Computed values

r2SCAN predicts that O bound to the Mo vacancy in MoP in P6̄m2, no. 187 (O with 2 Mo and 4 P neighbors) has an O LVM energy (lowest of 3 modes, fixed host) of 37 meV, an intermediate ħω of the three localized O modes in a rigid host lattice of 47 meV and a ħω_max of the three O modes (fixed host) of 62 meV.
r2SCAN predicts that O in an interstitial position in VSi₂ in P6₂22, no. 180 (other low-energy O position, 2 Si + 1 V coordination, distance to nearest ideal Si site 1.39 Å) has an O LVM energy (lowest of 3 modes, fixed host) of 28 meV, an intermediate ħω of the three localized O modes in a rigid host lattice of 79 meV and a ħω_max of the three O modes (fixed host) of 80 meV.